Calculated properties

Ga<sub>3</sub>N<sub>2</sub>P in P-1 by RPBE -> computed band gap 0.6 eV
wurtzite ZnSe in P63mc, Cu substituting for Zn, under +2% of biaxial strain in the (0001) plane, 5.56% Cu by DFT (PBE) (remark: doubtful) -> net spin moment of the cell 0.250 μB, largest spin moment on one atom 0.088 μB
Ga<sub>2</sub>Li<sub>3</sub> in R-3m by DFT (PBEsol) -> density of states within about 0.2 eV of the Fermi level 0.187 states/eV per atom
O<sub>4</sub>SiSn in P2<sub>1</sub>, neutral vacancy on the Si sublattice (V<sub>Si</sub>), 24 atoms/cell by HSE06@PBE (remark: doubtful: a single step from semilocal orbitals may not be sound here) -> net spin moment of the cell 4 μB, largest spin moment on one atom 0.632 μB
CuAl2-type CrSb<sub>2</sub> in I4/mcm, (1 0 1) slab, 10.6 Å thick layer by DFT (r2SCAN) (remark: doubtful) -> work function 4.4 eV
Zr2CN in R-3m, (11-20) surface, 8.2 Å film by DFT (PBEsol) -> work function 3.1 eV
2H-AsGa, (11-20) slab, 8.1 Å thick layer by DFT (r2SCAN) -> ionization energy 5.4 eV; vs lab value: AsGa (F-43m): ionisation energy = 5.56 eV
Br<sub>3</sub>Cl<sub>3</sub>Ti<sub>2</sub>, Pb on the Ti site (Pb<sub>Ti</sub>) in a sheet, site fraction 1/8 by RPBE -> net spin moment of the cell 5.998 μB, largest spin moment on one atom 0.780 μB
N<sub>5</sub>Ti<sub>4</sub>Zr<sub>4</sub> in P-4m2, vanadium on the Ti site (site 1 of 2), site fraction 1/8 by DFT (r2SCAN) -> lattice constant a 4.414 Å, lattice constant c 9.038 Å, mean distance from the doped site to its 3 nearest neighbours 2.192 Å, change in volume per atom -0.162 %
AsSbSc<sub>2</sub>Se<sub>4</sub>Te<sub>2</sub> in Pm by DFT-LDA -> hole mass (harmonic mean over directions) 0.178 m_e, energy of mixing from ScSbSe2Te and ScAsSe2Te in the R3m structure 3.216 meV/atom
scheelite-type O<sub>4</sub>SiZr, (0 0 1) slab, 5.3 Å thick layer by PBE+rVV10L -> electron affinity 3.3 eV
Ge<sub>7</sub>Pd<sub>6</sub>Pt<sub>2</sub>Si in Cm by PET-OMat-S (machine-learned potential) -> transverse speed of sound in a polycrystal 2.160 km/s, elastic Debye temperature 283.6 K
IrNa<sub>4</sub>O<sub>4</sub> in I4/m, (0 0 1) slab, 9.5 Å thick layer by DFT (PBE) -> spin polarisation near the Fermi level 11.27 %
As<sub>3</sub>Ga<sub>4</sub>In<sub>2</sub>P<sub>3</sub> in P3m1, Mg on the In site (Mg<sub>In</sub>) (next to 4 As), site fraction 1/6 by DFT (PBE) (remark: doubtful) -> net spin moment of the cell 0.224 μB, largest spin moment on one atom 0.020 μB
Ge2Si3C3Sn2 in P3m1, P substituting for Sn (3-fold site), 1 in 6 by DFT (r2SCAN) -> substitution energy 1.2 eV
Mg2Ga3AlO8 in Cm, neutral O vacancy (site 6 of 6), 28-atom cell by DFT (PBE) -> mean outward shift of the defect site's first shell of neighbours -0.039 Å, largest shift of a host atom 0.343 Å